Computed values

amorphous In-Ga-Zn-O (In:Ga:Zn = 1:2:1), O atom (neighbours Ga at 1.96 Å (which has 5 O), In at 2.07 Å (5 O), In at 2.12 Å (6 O); 3.97 Å from the defect) at an O vacancy (charge 0; the missing O was bonded to 2 Ga and 1 Zn; nearest metals Zn at 1.6 Å, Ga at 1.6 Å, Ga at 1.6 Å, Ga at 3.1 Å and Ga at 3.3 Å) / LAK on r2SCAN geometries (remark: such values missed their lab check; a learned potential made the glass) / ¹⁷O NMR quadrupolar coupling parameter C_Q 5.01 MHz / asymmetry η_Q of the quadrupole coupling tensor 0.77
IrCuAl2 in Cmme, r2SCAN structure, axes a < c < b / DFT (r2SCAN) / ballistic conductance per unit area across the (111) plane 0.105 ×10¹⁵ S/m²
amorphous InGaZnO4 (cooled at 270 K/ps), In atom (bonded to 5 O; to 6 O without the defect; 2.66 Å from the defect) at an O vacancy holding one H (charge -1; as H on metal; the missing O was bonded to 2 In, 1 Ga and 1 Zn; nearest metals In at 1.9 Å, Ga at 1.9 Å, Zn at 2.0 Å, In at 2.7 Å and Ga at 3.6 Å) / HSE06 on r2SCAN geometries (remark: such values missed their lab check, which had only other elements; a learned potential made the glass; it may ionize in a larger cell; metals trap two of the electrons, and in HSE06 such forms are almost never as stable as charge +1) / QCC C_Q for In-115 -151 MHz
zinc-blende SiGe in F-43m, P on Ge's site next to a vacancy of Si, an ordered alloy, charge -1, spin 1, about C3v symmetry, nucleus: Ge with 3 Si at 2.41 to 2.43 Å, with the most spin, mean of 3 alike / DD-PBE0 on HSE06 geometries (remark: the ground state is unsure; the isotropic part lacks core polarization) / isotropic hyperfine coupling A_iso of the ⁷³Ge nucleus -102 MHz / ⁷³Ge anisotropic hf coupling A_aniso (A∥ = A_iso + 2A_aniso) -5.70 MHz
monoclinic HfO2 in P21/c, Sn on Hf's site, charge +1, spin 1/2, about C1 symmetry, nucleus: O with 1 Sn at 2.16 Å and 2 Hf at 2.17 to 2.24 Å, with the most spin / PBEsol on HSE06 geometries / isotropic ¹⁷O hyperfine constant A_iso -16.6 MHz / ¹⁷O axial hyperfine parameter b with A∥ = a + 2b -61.9 MHz / ¹⁷O nuclear quadrupole coupling e²Qq/h -4.90 MHz / net spin within the atom's Voronoi cell 0.423 electrons
wurtzite-structure Al0.75Sc0.25N containing 4.17 at.% magnesium and 4.17 at.% silicon relative to total cations, no applied stress, one SQS realization with cell contents Al32Sc12Si2Mg2N48 / r2SCAN+rVV10 / static dielectric constant perpendicular to c at fixed strain 9.12 / ε_33^S (static) 12.17
TaN in P-6m2, Ni on Ta's site / DFT (r2SCAN) / QTAIM atomic charge q(Ni) 0.36 e / atomic magnetic moment of nickel 0.3 μB / V_rel -2.6 Å³ / nearest Ni–N separation 2.15 Å / nearest Ni–Ta separation 2.60 Å
aqueous cleavage of the Si-O bond of Si(CH3)-O at a corner of the cage Si4O6, whose other corners bear H (a cluster model of a low-k organosilicate) by OH⁻, 3 additional explicit water molecules, 1 M etchant, associative mechanism / ωB97M-V/SMD//B3LYP-D4 (remark: this method missed its lab check) / Gibbs free energy of activation ΔG‡ at 25 °C for the greatest climb from the reactants or any previously reached minimum 51.5 kJ mol⁻¹ / log10(k_Eyring/s⁻¹) per bond at 25 °C with 1 mol/L etchant 3.8 / dilute-limit log k at 25 °C (k = second-order Eyring rate constant per bond in M⁻¹ s⁻¹) 3.8
gaseous TaClBr4⁺, doublet, rearranged, cation of: tetrabromochlorotantalum / ωB97X-D3(BJ) / Ta partial atomic charge (Hirshfeld) 0.54 e / Cl partial atomic charge (Hirshfeld) -0.01 e / minimum Hirshfeld charge on a single Br atom 0.09 e / maximum Hirshfeld partial charge among the Br atoms 0.15 e / Hirshfeld spin density on Ta 0.01 / Hirshfeld spin density on Cl 0.00
CHCC on the (0001) surface of cobalt / rev-vdW-DF2 / smallest bond length between C of the adsorbate and Co of the surface 1.84 Å / longest carbon-carbon bond length in the adsorbate 1.39 Å / C-H bond length of the adsorbed species 1.10 Å
GaN(0001), with OH on three in four of the top Ga atoms and H2O on the rest, etch step *Ga + *OH + HF(g) + H2O(g) → *Ga-F + H2O(g) + H2O(g) (HF turning OH into H2O, with H2O as the proton's relay), 1.05 nm² cell / transition-state theory on r2SCAN+rVV10 (remark: not checked against measurements; a barrierless path may exist; a lower path may exist; other bonds change too; the polar slab has an unscreened field; the products lie above the transition state; the surface is metastable, as it has a lower form) / log10 of the first-order rate constant in s⁻¹ for reaction of the adsorbed reactant at 25 °C 5.2 / log10 of the first-order rate constant in s⁻¹ for reaction of the adsorbed reactant at 250 °C 8.6 / log10 of the first-order rate constant in s⁻¹ for reaction of the adsorbed reactant at 600 °C 10.4
amorphous In-Ga-Zn-O (In:Ga:Zn = 3:1:2), In atom (neighbours O at 2.15, 2.16, 2.20, 2.26 and 2.27 Å; H at 1.78 Å; nearest metal Ga at 3.13 Å; 1.78 Å from the defect) at interstitial H (charge -1; as H on metal; nearest metals In at 1.8 Å, Zn at 1.8 Å, In at 2.8 Å, Zn at 2.8 Å and Zn at 3.0 Å) / LAK on r2SCAN geometries (remark: such values missed their lab check, which had only other elements; a learned potential made the glass; usually not the lowest form at this charge; includes a lasting rearrangement of the glass) / QCC C_Q for In-115 -268 MHz / asymmetry η_Q of the quadrupole coupling tensor 0.46
reaction Ti(CH3C(CH3)O)* → Ti* + CH3C(CH3)O* on Si-terminated C54-TiSi2(111) / harmonic transition-state theory on RPBE//rev-vdW-DF2 (remark: the barrier may be too low, as DFT didn't follow the whole path) / log10 of the forward rate constant in s⁻¹ at 200 °C -4.7 / log10 of the forward rate constant in s⁻¹ at 300 °C -1.7 / log10 of the forward rate constant in s⁻¹ at 400 °C 0.3 / log10 of the backward rate constant in site⁻¹ s⁻¹ at 300 °C and unit coverages 8.6
Ru(0001) with a terrace F coverage of 4.0 nm⁻², etch step *RuO + *F → RuOF(g) (the Ru is an adatom, and takes F from the terrace), surface area of 1.01 nm² per cell / RPBE//r2SCAN+rVV10 (remark: not checked against measurements; a structure isn't fully relaxed; its electronic state is in doubt; the open-shell product is less sure) / E_des(product) 3.13 eV / energy cost of releasing the gaseous product from its lowest adsorbed form found 3.76 eV
gas-phase dissociation Ir(acac)(cod) → Ir(acac) + cod, acac: acetylacetonato, cod: 1,5-cyclooctadiene / B2GP-PLYP-D3(BJ)//ωB97X-D3(BJ) (remark: not checked against measurements) / bond dissociation energy at 0 K 5.48 eV
alpha-quartz silicon dioxide in P3221, Hf-on-Si substitution next to the H interstitial, charge -1, atom: Si with 4 O at 1.63 to 1.67 Å and 1 H at 1.77 Å, 1.8 Å from the defect / PBEsol ΔSCF on r2SCAN geometries (remark: such values missed their lab check; the frozen core may make Si's shifts 10 to 20% too large) / Si 2p core-level shift relative to the perfect crystal -1.82 eV
the reaction HCl* → Cl* + H* on Si-terminated tetragonal MoSi2(112) precovered with 9.7 N per nm², 1.24 nm² cell / optB88-vdW//rev-vdW-DF2 (remark: the same calculation in rev-vdW-DF2 missed its lab check on clean surfaces' barriers; the surface itself rearranges; an adsorbed state may be short-lived; only a state on top of the layer, and a chemisorbed one may have been missed; the layer has a lower arrangement that the search missed; the barrier may be too high, as the path starts above the reactants' lowest state; may include a further rebuilding of the surface) / energy barrier for the surface reaction from the adsorbed initial state 0.52 eV
gas-phase dissociative electron attachment e⁻ + TeH(OEt) → Te(OEt) + H⁻ / B2GP-PLYP-D3(BJ)//ωB97X-D3(BJ) (remark: not checked against measurements) / thermochemical threshold E_th(0 K) 2.02 eV
Σ7 (321)[-111] symmetric tilt grain boundary in bcc W / PBEsol + SOC + Landauer transport (remark: the same calculation in r2SCAN missed its lab check) / specific resistance (resistance × area) 1.28 fΩ m² / average electron reflection coefficient 49.9 % / G/A (Landauer) 0.3895 ×10¹⁵ S/m²
wurtzite Al0.75Sc0.25N alloyed with La at 8.33% of the cation sites, (0001)-oriented film at -1% biaxial strain, single Al32Sc12La4N48 special quasirandom structure, monodomain / r2SCAN+rVV10 (remark: not checked against measurements) / piezoelectric modulus e33 2.08 C/m2 / piezoelectric modulus e31 -0.68 C/m2 / piezoelectric modulus e15 -0.52 C/m2 / substrate-clamped piezoelectric coefficient (e31,f) -1.67 C/m2
HF adsorbed on bare Si(100), with buckled dimers (p(2×2)), coverage 0.85 per nm², intact / r2SCAN+rVV10 (remark: at best metastable, as a reacted form is lower in r2SCAN+rVV10) / surface preparation energy (distortion to the adsorption geometry) 0.08 eV / adsorbate deformation energy 0.04 eV / interaction energy (E_int) of the distorted fragments, adsorbate and surface -0.47 eV / nonlocal correlation contribution to the adsorption energy (dispersion) -0.07 eV / ΔZPE_ads 0.05 eV / highest adsorbate harmonic frequency 3288 cm^-1
PtHg4 in Im-3m, r2SCAN structure / hybrid DFT (HSE06) / ρ₀λ figure of merit in the constant-mean-free-path approximation 36.4 ×10⁻¹⁶ Ω m²
zirconium boride (ZrB2) in P6/mmm, AlB2-type phase, under pure shear stress on (11-20) along [0001] / DFT (r2SCAN) / strain normal to the shear plane at 1.4% shear strain 0.0 % / strain normal to the shear plane at 3.5% shear strain 0.1 % / strain normal to the shear plane at 7% shear strain 0.4 % / strain normal to the shear plane at 10.5% shear strain 0.8 % / strain normal to the shear plane at 14% shear strain 1.4 % / strain normal to the shear plane at 17.5% shear strain 2.4 %
beta-trisilicon tetranitride, C-on-Si substitution next to the H interstitial, q = +1 / DFT (r2SCAN) (remark: such values missed their lab check) / N 1s E_B(defective) − E_B(pristine) in the initial-state picture for an atom 1.5 Å from the defect centre 2.12 eV / N 1s E_B(defective) − E_B(pristine) in the initial-state picture for an atom 1.7 Å from the defect centre 0.09 eV / N 1s E_B(defective) − E_B(pristine) in the initial-state picture for an atom 1.8 Å from the defect centre 2.25 eV / N 1s E_B(defective) − E_B(pristine) in the initial-state picture for an atom 2.0 Å from the defect centre 2.03 eV / Si 2p E_B(defective) − E_B(pristine) in the initial-state picture for an atom 2.5 Å from the defect centre 1.06 eV / N 1s E_B(defective) − E_B(pristine) in the initial-state picture for an atom 2.8 Å from the defect centre 0.78 eV
gas-phase DEA reaction ZnHI + e⁻ → ZnI + H⁻ / r2SCAN-D4//ωB97X-D3(BJ) (remark: not checked against measurements) / thermochemical threshold E_th(0 K) 2.51 eV
elementary step HCOOH* → HCOO* + H* on Mo(110) precovered with 2.3 cyclopentadienyl groups per nm², in-plane cell area 1.75 nm² / RPBE//rev-vdW-DF2 (remark: the clean surface's cell may differ in width) / change in transition-state energy from the clean surface, with both energies relative to the gas 0.28 eV
CaGaN in P4/nmm, after r2SCAN structural relaxation / DFT-PBEsol / ballistic conductance per unit area across the (001) plane 0.153 ×10¹⁵ S/m² / ballistic conductance per unit area across the (100) plane 0.345 ×10¹⁵ S/m² / ballistic conductance per unit area across the (110) plane 0.358 ×10¹⁵ S/m² / ballistic conductance per unit area across the (101) plane 0.315 ×10¹⁵ S/m² / ballistic conductance per unit area across the (111) plane 0.344 ×10¹⁵ S/m²
organosilica glass (SiCOH) with Si:CH3 = 3:2 (model composition Si27C18O45H54), reaction Si-CH3 + NH3 → Si-NH2 + CH4 of one molecule with one Si-CH3 bond, attack at the Si of one SiO3C1 unit, 1.83 Å bond picked for low final-state energy, leaving C attached to 3 H and 1 Si at 110°, 111° and 113° to this bond / r2SCAN on r2SCAN+rVV10 geometries (remark: the same calculation in r2SCAN+rVV10 missed its lab check on reaction energies; the glass is a bond-switching model) / E(reacted glass) + E(gas-phase by-product) − E(pristine glass) − E(gas-phase reactant) -0.85 eV
α-AlF3(01-12) carrying one AlF3 adspecies, ligand transfer F* + AlCl(CH3)2 → CH3* + AlFCl(CH3), which hands CH3 to the added Al atom (originally bonded to 5 F), surface area of 1.92 nm² per cell / r2SCAN+rVV10 / d(C–Al) of the new bond in the product 1.91 Å
one Cl2 molecule on a freestanding h-BN monolayer with one hydrogen-passivated nanopore (a six-atom hexagon removed, 6 rim atoms, one H per rim atom), dissociated / r2SCAN+rVV10 (remark: bonds of the sheet break open; the molecule pulls one of the sheet's atoms from its place; HCl comes free of the sheet; one such state, which may not be the lowest) / Bader charge of the molecule's atoms together -1.11 e / shortest Cl(molecule)–B(sheet) distance 1.80 Å / shortest Cl(molecule)–H(sheet) distance 1.30 Å / total magnetization 0.00 μB
wurtzite GaN with Lu on 4.17% of the cation sites, stress-free, one quasi-random Ga46Lu2N48 cell / DFT (LDA) (remark: not checked against measurements) / a-axis lattice constant 3.173 Å / unit-cell edge c 5.159 Å
φ-AgIn2, J ⟂ [10-1] within the (111) surface plane, single crystal, Fuchs-Sondheimer-type diffuse surfaces with p = 0 / r2SCAN + a Boltzmann size-effect model (remark: not checked against measurements; its bulk resistivity comes from a calculation that missed its lab check) / 295 K resistivity of a square nanowire, 5 nm × 5 nm cross-section 31.3 uOhm cm / 295 K resistivity of a square nanowire, 10 nm × 10 nm cross-section 21.9 uOhm cm / 295 K resistivity of a square nanowire, 20 nm × 20 nm cross-section 17.2 uOhm cm